{"formula": "MgCe", "sg": "Pm-3m", "xc": "PBEsol+SOC", "density of states within about 0.2 eV of the Fermi level [states/eV per atom]": 5.115, "largest orbital moment on one atom, in size [μB]": 0.538}
{"formula": "SnGe", "sg": "P63mc, No. 186", "xc": "DFT-r2SCAN", "density of states within about 0.2 eV of the Fermi level [states/eV per atom]": 0.016}